First-principles data

formula  symmetry  system  theory  remark  result  measured
rhombohedral CuCo  R-3m, rhombohedral  -  MEAM (force field)  -  modulus of rigidity (Hill average) 67.03 GPa; Young's modulus E in the Hill approximation 180.6 GPa; elastic stiffness coefficient c11 302.2 GPa; elastic stiffness coefficient c12 147.2 GPa; elastic stiffness coefficient c13 147.2 GPa; elastic stiffness coefficient c33 286.7 GPa  -
trigonal GeSi4C  P3m1, trigonal  point defect As(Ge), 1 in 4  DFT-PBEsol  -  density of electronic states g(E) within roughly 0.4 eV on either side of the Fermi level 0.171 states/eV per atom  -
monoclinic MoTa5C6  C2/m, monoclinic  (100) surface plane, 4.7 Å film  DFT-PBEsol  -  density of electronic states g(E) within roughly 0.2 eV on either side of the Fermi level 0.734 states/eV per atom  -
orthorhombic Ga2InN3  Cmc21, orthorhombic  -  SevenNet-0 (machine-learned potential)  -  formation enthalpy -0.30 eV per atom  -
alpha-quartz SiO2  P3121  (0001) surface, 5.5 Å film  DFT-PBEsol  -  average nearest-neighbour interatomic distance 1.578 Å; z_max − z_min of the slab's atomic positions 4.478 Å; minimum distance between any two atoms 1.525 Å  -
orthorhombic AlGa3AsP2Sb  Aem2, orthorhombic  point defect Be(Al), 1 in 4  DFT-PBEsol  -  cell parameter a 7.992 Å; unit-cell edge length b 7.815 Å; c-axis lattice parameter 11.38 Å; mean dopant–neighbour distance over the 4 closest atoms 2.240 Å; relative change in mean atomic volume -2.154 %  -
tetragonal Pb2Ru  P42/mnm, tetragonal  -  DFT-PBEsol  doubtful  density of electronic states g(E) within roughly 0.2 eV on either side of the Fermi level 0.355 states/eV per atom  -
Si3GeO8  C2  -  DFT-PBEsol  -  average volume per atom 14.8 Å^3/atom  -
hexagonal TaP  P-6m2, hexagonal  -  PET-OMAD-S (machine-learned potential)  -  average volume per atom 15.5 Å^3/atom  -
NiIr2  -  (0001) slab, about 13 Å thick ({111} on the underlying cubic axes)  RPBE  -  computed bandgap energy 0.00 eV  -
trigonal TaSi2C3  P3m1, trigonal  (11-20) surface plane, 7.9 Å film  DFT-PBEsol  -  WF 4.29 eV  -
monoclinic ZrSe3  P21/m, monoclinic  two-dimensional (2D) nanosheet, 2 layers  rev-vdW-DF2  -  WF 5.39 eV  -
tetragonal Ag2SrGe2  I4/mmm, tetragonal  point defect Ba(Sr), 1 in 5  DFT-r2SCAN  -  density of electronic states g(E) within roughly 0.4 eV on either side of the Fermi level 0.318 states/eV per atom  -
hexagonal WNbS4  P-6m2, hexagonal  -  GFN1-xTB (tight binding)  -  density of electronic states g(E) within roughly 0.4 eV on either side of the Fermi level 0.493 states/eV per atom  -
monoclinic V2MgO6  C2/m, monoclinic  neutral point defect Mg(V), 27-atom cell, from the pure elements  BLYP  doubtful: it includes the strain energy of another functional's geometry  energy of formation 6.68 eV  -
trigonal AlInScN3  P3m1, trigonal  -  DFT-PBE  -  computed maximum gap around the Fermi energy 1.706 eV; computed HOMO-LUMO energy gap ΔE_HL 1.706 eV  -
monoclinic GaIn3Se4  Cm, monoclinic  two-dimensional (2D) nanosheet, 2 layers  SevenNet-0+D3(BJ) (machine-learned potential)  -  cleaving energy 0.29 J/m^2  -
cubic Pt  Fm-3m, cubic  -  DFT-PBE  -  bulk elastic modulus 249 GPa  bulk modulus = 278 GPa (compressibility)
TiAu2  I4/mmm  (001) surface, 12.7 Å film  DFT-PBE  -  density of electronic states g(E) within roughly 0.2 eV on either side of the Fermi level 0.961 states/eV per atom; degree of spin polarisation around E_F 27.80 %; largest single-site spin moment (m_max) 0.546 μ_B  -
tetragonal CdZnS2  P-4m2, tetragonal  -  DFT (LDA)  -  computed bandgap energy 1.36 eV  -
cubic Sn5Si3  P-43m, cubic  -  DFT-r2SCAN  -  formation enthalpy 0.14 eV per atom  -
PtNiGeSi  P21/m  -  DFT-PBEsol  -  density of electronic states g(E) within roughly 0.2 eV on either side of the Fermi level 0.319 states/eV per atom  -
KLiTa2O6  R3  neutral Li-on-Ta antisite (site 2 of 2), 30-atom cell, from the pure elements  DFT-PBEsol  doubtful  energy of formation 11.95 eV  -
MoCrSi2  P21  (001) surface, 9.4 Å film  DFT (LDA)  -  density of electronic states g(E) within roughly 0.2 eV on either side of the Fermi level 0.744 states/eV per atom  -
orthorhombic SnGe3  Fmm2, orthorhombic  neutral point defect Va(Sn), 32-atom cell, Sn-rich  DFT-r2SCAN  -  energy of formation 2.59 eV  -
2H-MoTe2  P63/mmc  neutral F interstitial, under +2% of biaxial strain in the (0001) plane, 24-atom cell, Te-rich  vdW-DF2  doubtful: it includes the strain energy of another functional's geometry  energy of formation -0.20 eV  -
tetragonal Ac2O2BrCl  P4mm, tetragonal  -  DFT-r2SCAN  -  average high-frequency dielectric constant 3.905; directionally averaged long-wavelength refractive index 1.976; extraordinary minus ordinary refractive index -0.038  -
rhombohedral Ti3N2  R-3c, rhombohedral  (0001) surface plane, 9.5 Å film  r2SCAN+rVV10  doubtful: it includes the strain energy of another functional's geometry  E_surf 3.36 J/m^2  -
trigonal Al4Ga2PAs5  P3m1, trigonal  neutral point defect Va(As) (site 2 of 5), 36-atom cell, from the pure elements  DFT-r2SCAN  doubtful: it includes the strain energy of another functional's geometry  energy of formation 3.83 eV  -
Ge2SeTe  P21/m  sheet, 2 layers  PBE0@PBE  doubtful: the cells may differ in a second way, such as a distortion that only some of them made, so their differences needn't come from the stated change  computed bandgap energy 1.28 eV  -
NbSeTe  P63mc  sheet, 5 layers  PBE+D3(BJ)  -  cleaving energy 0.64 J/m^2  -
zinc-blende GaP  -  neutral point defect Va(Ga), 32-atom cell  DFT-PBE  doubtful: the moment doesn't fit the electron count, so bands are partly filled on this k-mesh  total spin magnetic moment of the cell 1.887 μ_B; largest single-site spin moment (m_max) 0.157 μ_B  -